Calculated properties

(100) face of silicon in the 2×1 reconstruction, with each dimer passivated by one NH2 and one H and NH2 confined to one side of the row, etch step (*Si)2(*SiH)Si(NH2) + H2O(g) + H2O(g) → (*Si)2(*SiH)Si(OH) + H2O(g) + NH3(g) (H2O replacing NH2, with a second H2O as the proton's relay), 1.18 nm² supercell by HSE06-D3(BJ)//r²SCAN+rVV10 with a ωB97M-V cluster correction (remark: r2SCAN+rVV10 missed its lab check on barriers) → activation energy from the adsorbed state 1.10 eV, transition-state energy minus the sum of the isolated reactant energies 0.02 eV, reverse barrier height measured from the adsorbed product state 1.07 eV
gas-phase dissociative electron attachment e⁻ + AsCl2(NHtBu) → AsCl(NHtBu)⁻ + Cl by PBE0-D3(BJ)//ωB97X-D3(BJ) (remark: not checked against measurements) → thermodynamic threshold (T = 0 K) 2.00 eV
CH3NC(CH3)NCH2 on Rh(111) by RPBE//rev-vdW-DF2 (remark: the same calculation in rev-vdW-DF2 missed its lab check on binding energies) → ΔG_ads (harmonic approximation, 200 °C, 10 Pa) 0.10 eV, ΔG_ads (harmonic approximation, 300 °C, 10 Pa) 0.40 eV, ΔG_ads (harmonic approximation, 400 °C, 10 Pa) 0.69 eV
Σ55 (756)[11-2] symmetric tilt grain boundary in bcc W by DFT-r2SCAN (remark: not checked against measurements) → work of separation from the relaxed surface energies of the pristine crystal 5.11 J m⁻², bulk cleavage energy on the grain boundary planes 7.85 J m⁻²
unsupported (101) nanosheet comprising 6 cationic layers of t-ZrO2 (P42/nmc), hkl for a 3.6 × 3.6 × 5.2 Å cell, adsorbate-free, 1 Zr → Sr substitution + 1 O vacancy per 45 Å² cell, Sr in cation layer 2 (surface = 1) by r²SCAN on r²SCAN+rVV10 geometries (remark: the same calculation in r2SCAN+rVV10 missed its lab check; the doped film is only metastable with the dopants in the middle) → segregation energy from the film's middle (negative if favorable) -0.747 eV per Sr
Al(CH2CHCH2)I2* → Al(CH2CHCH2)I* + I* on Al/Ni-terminated NiAl(110) by r²SCAN+rVV10//rev-vdW-DF2 (remark: the same calculation in rev-vdW-DF2 missed its lab check; a bond is so stretched that an adsorbate may be little more than its pieces) → activation energy from the adsorbed reactant 0.21 eV
single Ti atom on suspended 1H-MoS2 monolayer with three S-column vacancies surrounding a single ring by r²SCAN+rVV10 (remark: this method missed its lab check) → binding energy at the global-minimum site with respect to the free atom, positive if bound 5.90 eV, saddle-point energy for passing through, measured from the free-atom limit -4.07 eV, energy at the most stable site relative to bulk Ti -1.02 eV, formation energy of the pass-through transition state, referenced to bulk Ti 0.81 eV, ΔE at the most stable site, relative to an adatom on the defect-free sheet -3.46 eV, transition-state energy for passing through the sheet, relative to an adatom on the pristine sheet -1.63 eV
bare monoclinic HfO2(001), Cl atom (in Cl3Ti; bonded to Ti) of reacted TiCl4 (split into Cl3Ti (on Hf and O) and Cl (on Hf)), coverage 0.95 per nm² by HSE06 ΔSCF on r²SCAN+rVV10 geometries (remark: its lab check passed, but had no case like this; the surface is metastable, as it has a lower form; other products may be lower) → binding energy Eb of the chlorine 2p3/2 level with respect to the vacuum level of the surface without adsorbates (calibrated to one measured line) 204.45 eV